When a CoNi2Cu(100) slab (space group I4/mmm) (3.5 Å thick layer) is calculated with mTASK, the work function is 4.30 eV.
We ran DFT-HSE06 on a LaAlSi2(11-20) slab (space group P-3m1) (10.4 Å thick layer) and found that its work function is 3.56 eV.
When a FeCoPdNi(110) slab (space group P4mm) (5.4 Å thick layer) is calculated with DFT-HSE06, the work function is 4.47 eV.
We ran DFT-r2SCAN on a TiV2WN2(100) slab (space group Imm2) (3.9 Å thick layer) and found that its work function is 3.40 eV.
When a Ti3Nb2Al2(0001) slab (space group R-3m) (13.3 Å thick layer) is calculated with DFT-PBEsol, the work function is 3.24 eV.
When a FrGaP(100) slab (space group Immm) (5.8 Å thick layer) is calculated with r2SCAN+SOC, the work function is 2.75 eV.
We ran DFT-r2SCAN on a Sc2ZnGa(110) slab (space group Fm-3m) (4.7 Å thick layer) and found that its work function is 3.68 eV.
When a V11Co(001) slab (space group Immm) (18.4 Å thick layer) is calculated with DFT-r2SCAN, the work function is 4.83 eV.
We ran DFT (LDA) on a TaV2N(001) slab (space group C2/m) (5.6 Å thick layer) (remark: doubtful) and found that its work function is 3.79 eV.
We ran DFT-PBEsol on the (10-11) surface of Nb4VSn2 (space group R-3m) (8.0 Å film) and found that its work function is 3.80 eV.
We ran DFT-PBEsol on a Sr2RuGa3(10-10) slab (space group P63/mmc) (9.9 Å thick layer) and found that its work function is 2.35 eV.
When a thin (10-10)-oriented layer of Y3NiIn5 (slab thickness of about 13 Å, indexed in the ordered cell, In atoms nearest the surface replaced with Tl) is calculated with DFT-HSE06 (remark: doubtful), the work function is 3.66 eV.
We ran r2SCAN+rVV10 on a CaNiIn4(110) slab (space group Cmcm) (4.2 Å thick layer) and found that its work function is 3.97 eV.
When a V2ZnN(11-20) slab (space group R-3m) (4.3 Å thick layer) is calculated with DFT-r2SCAN, the work function is 3.87 eV.
When the (100) surface of La2Sb (space group Pnma) (10.3 Å film) is calculated with DFT-r2SCAN, the work function is 2.48 eV.
When an InGeTe3(010) slab (space group P21/m) (10.6 Å thick layer) is calculated with DFT-PBEsol, the work function is 5.04 eV.
When a Rh5Ge2Si(100) slab (space group Pbam) (8.1 Å thick layer) is calculated with DFT-r2SCAN, the work function is 4.49 eV.
We ran BLYP on a Fe5PtPdNi3(010) slab (space group Amm2) (7.2 Å thick layer) and found that its work function is 4.15 eV.
We ran r2SCAN+SOC on the (11-20) surface of NbPtCu (space group P-6m2) (8.6 Å film) and found that its work function is 4.72 eV.
When a Pd3InSn2(110) slab (space group Cmcm) (12.2 Å thick layer) is calculated with DFT-HSE06, the work function is 4.31 eV.
When a D024 ZrPt3(0001) slab (space group P63/mmc) (11.5 Å thick layer) is calculated with SG4, the work function is 4.92 eV.
We ran HISS on a Pd8Te(100) slab (space group I4/mmm) (8.3 Å thick layer) and found that its work function is 4.98 eV.
When a thin (100)-oriented layer of SrLa4Pt4 (thickness: approx. 10 Å, indexing: ordered cell) is calculated with DFT-HSE06, the work function is 2.94 eV.
When a CaIr2SiGe(100) slab (space group I4mm) (6.2 Å thick layer) is calculated with v2-sregTM, the work function is 4.38 eV.
When a MnAlSi(001) slab (space group P4/nmm) (11.4 Å thick layer) is calculated with DFT (LDA), the work function is 4.77 eV.
When a Ca5Au4Ge(110) slab (space group P4/mmm) (7.5 Å thick layer) is calculated with optB88-vdW, the work function is 3.28 eV.
We ran HISS on a thin (100)-oriented layer of Sr2RhCuO6 (~10 Å thick, outermost O replaced by C) (remark: doubtful) and found that its work function is 5.70 eV.
When an Y2Cu6Al(11-20) slab (space group P-3m1) (10.7 Å thick layer) is calculated with DFT-PBEsol, the work function is 4.26 eV.
When the (001) surface of NiAu (space group P4/nmm) (20.8 Å film) is calculated with DFT (LDA), the work function is 5.36 eV.
When a (110) film of HgTl (about 11 Å thick, with Mg for the outermost Hg) is calculated with DFT-HSE06, the work function is 3.69 eV.
When a TaNbWMo(110) slab (space group P4mm) (11.3 Å thick layer) is calculated with DFT-HSE06, the work function is 4.71 eV.
We ran rMS-RPBEl on a CrAl12(001) slab (space group Im-3) (7.5 Å thick layer) and found that its work function is 3.91 eV.